* diamond-cubic Ge (Fd-3m), Si on Ge's site next to Sn on Ge's site, at the measured lattice, charge 0: DFT (r2SCAN) avg. Bader charge (3 Ge sites, 3.0 Å from defect center) -0.09 e, avg. Bader charge (3 Ge sites, 3.3 Å from defect center) -0.10 e, avg. Bader charge (5 Ge sites, 4.1 Å from defect center) 0.00 e, avg. Bader charge (3 Ge sites, 5.0 Å from defect center) 0.00 e